compound	case	theory	remark	Bader effective charge of aluminum in the ground state [e]	Q<sub>Bader</sub> of Al (final state, incl. core-hole charge) [e]
clean (0001) face of Al<sub>2</sub>O<sub>3</sub> in the alpha phase	surface Al atom (bonded to 5 O; 1.6 Å below the adsorbate-free surface's top heavy atom) beside reacted WF6 (split into F4W (on Al and O) and 2 × F (on Al)), coverage 0.73 per nm²	r²SCAN on r²SCAN+rVV10 geometries	other products may be lower	2.50	2.94